DFT results

When an O atom (neighbours Ga at 1.88 Å (which has 4 O), In at 2.04 Å (4 O), In at 2.07 Å (5 O); 2.35 Å from the defect) at an O vacancy (charge +2; the missing O was bonded to 2 In and 1 Ga; nearest metals In at 2.1 Å, In at 2.5 Å, Ga at 2.6 Å, Ga at 3.2 Å and Zn at 3.6 Å) in amorphous InGaZnO4 of low density (5.53 g/cm³) is calculated with r2SCAN with half a core hole (remark: such values missed their lab check; a learned potential made the glass; includes a lasting rearrangement of the glass), the defect-induced shift of the same atom's O K-edge onset is 0.13 eV and the O K-edge absorption centroid shift relative to the same atom without the defect is 0.04 eV.

We ran LAK with a full core hole on r2SCAN geometries on an O atom (of a hydroxyl; neighbours In at 2.14 Å (which has 6 O), In at 2.25 Å (6 O), In at 2.30 Å (6 O); H at 0.989 Å; 0.99 Å from the defect) at interstitial H (charge +1; as a hydroxyl; nearest metals In at 2.4 Å, In at 2.6 Å, In at 2.7 Å, In at 2.8 Å and In at 3.1 Å) in amorphous oxide with a metal composition of In:Ga:Zn = 10:1:1 (remark: such values missed their lab check; a learned potential made the glass) and found that its defect-induced shift of the same atom's O K-edge onset is 2.41 eV and its O K-edge absorption centroid shift relative to the same atom without the defect is 1.30 eV.

We ran r2SCAN with half a core hole on an O atom (neighbours Zn at 1.95 Å (which has 4 O), Ga at 1.96 Å (3 O), Zn at 1.98 Å (4 O), In at 2.21 Å (5 O); 3.21 Å from the defect) at an O vacancy (charge 0; the missing O was bonded to 1 Ga and 2 Zn; nearest metals Zn at 1.3 Å, Ga at 1.6 Å, Ga at 2.8 Å, Zn at 2.9 Å and Zn at 3.4 Å) in amorphous In-Ga-Zn oxide (In:Ga:Zn = 1:3:6) (remark: such values missed their lab check; a learned potential made the glass) and found that its defect-induced shift of the same atom's O K-edge onset is 0.15 eV and its O K-edge absorption centroid shift relative to the same atom without the defect is -0.19 eV.

When an O atom (of a hydroxyl; neighbours Ga at 1.98 Å (which has 5 O), Zn at 2.08 Å (5 O), Zn at 2.25 Å (5 O); H at 0.983 Å; 0.98 Å from the defect) at interstitial H (charge +1; as a hydroxyl; nearest metals Zn at 2.5 Å, Ga at 2.5 Å, Zn at 2.5 Å, Zn at 2.6 Å and Ga at 2.8 Å) in gallium zinc oxide (amorphous, 1 Ga per 1 Zn) is calculated with LAK with a full core hole on r2SCAN geometries (remark: such values missed their lab check; a learned potential made the glass; includes a lasting rearrangement of the glass), the defect-induced shift of the same atom's O K-edge onset is 1.58 eV and the O K-edge absorption centroid shift relative to the same atom without the defect is 0.75 eV.

We ran r2SCAN with half a core hole on an O atom (of a hydroxyl; neighbours Ga at 1.85 Å (which has 4 O), In at 2.15 Å (6 O); H at 0.974 Å; 0.97 Å from the defect) at interstitial H (charge +1; as a hydroxyl; nearest metals Ga at 2.4 Å, In at 2.6 Å, In at 2.7 Å, In at 3.0 Å and Ga at 3.1 Å) in amorphous In-Ga oxide (In:Ga = 1:2) (remark: such values missed their lab check; a learned potential made the glass) and found that its defect-induced shift of the same atom's O K-edge onset is 2.34 eV and its O K-edge absorption centroid shift relative to the same atom without the defect is 1.71 eV.

When an O atom (neighbours Ga at 1.91 Å (which has 5 O), Zn at 1.92 Å (5 O), Ga at 2.07 Å (5 O), Zn at 2.13 Å (5 O); 3.68 Å from the defect) at an O vacancy (charge 0; the missing O was bonded to 3 Ga; nearest metals Ga at 1.6 Å, Ga at 1.7 Å, Ga at 2.1 Å, Zn at 2.8 Å and Ga at 3.0 Å) in gallium zinc oxide (amorphous, 5 Ga per 1 Zn) is calculated with r2SCAN with a full core hole (remark: such values missed their lab check; a learned potential made the glass), the defect-induced shift of the same atom's O K-edge onset is -0.03 eV and the O K-edge absorption centroid shift relative to the same atom without the defect is 0.33 eV.

We ran r2SCAN with a full core hole on an O atom (neighbours Zn at 1.97 Å (which has 4 O), In at 2.02 Å (5 O), Zn at 2.04 Å (5 O); 3.74 Å from the defect) at an O vacancy (charge 0; the missing O was bonded to 1 In and 3 Zn; nearest metals Zn at 1.9 Å, In at 2.2 Å, Zn at 2.3 Å, Zn at 2.3 Å and In at 3.3 Å) in indium zinc oxide (amorphous, 2 In per 1 Zn) (remark: such values missed their lab check; a learned potential made the glass; includes a lasting rearrangement of the glass) and found that its defect-induced shift of the same atom's O K-edge onset is -0.60 eV and its O K-edge absorption centroid shift relative to the same atom without the defect is -0.15 eV.

We ran r2SCAN with half a core hole on the O atom (of those within 4 Å) whose 1s level changes most at an O vacancy (charge 0) in gallium zinc oxide (amorphous, 2 Ga per 1 Zn) (remark: such values missed their lab check; a learned potential made the glass; some sites include a lasting rearrangement of the glass) and found that its shift in the O K-edge absorption threshold from that of the same atom with no defect, average of the 11 sites with bonds to 2 gallium and 1 zinc atoms is -0.37 eV, its shift of the O K-edge absorption onset relative to the same atom without the defect, mean over the 13 sites bonded to 3 Ga is -0.56 eV, its shift in the O K-edge absorption threshold from that of the same atom with no defect, average of the 3 sites with bonds to 1 gallium and 3 zinc atoms is -0.31 eV, its shift of the intensity-weighted mean energy of the oxygen K-edge absorption from the same atom's defect-free value, averaged across 32 sites is -0.05 eV, its shift of the intensity-weighted mean energy of the oxygen K-edge absorption from the same atom's defect-free value, minimum over 32 sites is -0.48 eV and its O K-edge absorption centroid shift relative to the same atom without the defect, maximum over 32 sites is 0.39 eV.

When an O atom (neighbours Ga at 1.85 Å (which has 3 O), Zn at 1.95 Å (4 O), In at 2.06 Å (6 O); 3.23 Å from the defect) at an O vacancy (charge 0; the missing O was bonded to 3 Ga; nearest metals Ga at 1.4 Å, Ga at 1.6 Å, Ga at 2.1 Å, Ga at 2.8 Å and Ga at 3.4 Å) in amorphous oxide with a metal composition of In:Ga:Zn = 1:4:1 is calculated with r2SCAN with half a core hole (remark: such values missed their lab check; a learned potential made the glass), the defect-induced shift of the same atom's O K-edge onset is -0.68 eV and the O K-edge absorption centroid shift relative to the same atom without the defect is 0.15 eV.

When an O atom (neighbours Ga at 2.00 Å (which has 4 O), In at 2.15 Å (5 O), In at 2.24 Å (6 O), In at 2.39 Å (6 O); 2.19 Å from the defect) at an O vacancy (charge +2; the missing O was bonded to 1 In and 3 Ga; nearest metals Ga at 2.2 Å, Ga at 2.3 Å, Ga at 2.3 Å, In at 2.7 Å and Ga at 3.0 Å) in indium gallium oxide (amorphous, 1 In per 1 Ga) is calculated with LAK with a full core hole on r2SCAN geometries (remark: such values missed their lab check; a learned potential made the glass), the defect-induced shift of the same atom's O K-edge onset is 0.19 eV and the O K-edge absorption centroid shift relative to the same atom without the defect is -0.02 eV.

We ran r2SCAN with half a core hole on an O atom (of a hydroxyl; neighbours Zn at 1.99 Å (which has 4 O), In at 2.17 Å (6 O), Ga at 2.27 Å (5 O); H at 0.982 Å; 0.98 Å from the defect) at interstitial H (charge +1; as a hydroxyl; nearest metals Zn at 2.3 Å, Ga at 2.6 Å, Ga at 2.7 Å, In at 2.9 Å and Zn at 2.9 Å) in amorphous oxide with a metal composition of In:Ga:Zn = 1:1:4 (remark: such values missed their lab check; a learned potential made the glass) and found that its defect-induced shift of the same atom's O K-edge onset is 1.66 eV and its O K-edge absorption centroid shift relative to the same atom without the defect is 1.41 eV.

We ran r2SCAN with a full core hole on an O atom (of a hydroxyl; neighbours Zn at 1.96 Å (which has 4 O), Zn at 2.00 Å (5 O), In at 2.29 Å (6 O); H at 1.020 Å; 1.02 Å from the defect) at interstitial H (charge +1; as a hydroxyl; nearest metals Zn at 2.4 Å, Zn at 2.4 Å, Zn at 2.5 Å, In at 2.7 Å and Zn at 2.8 Å) in amorphous In-Ga-Zn oxide (In:Ga:Zn = 1:1:2) (remark: such values missed their lab check; a learned potential made the glass; includes a lasting rearrangement of the glass) and found that its defect-induced shift of the same atom's O K-edge onset is 1.41 eV and its O K-edge absorption centroid shift relative to the same atom without the defect is 1.07 eV.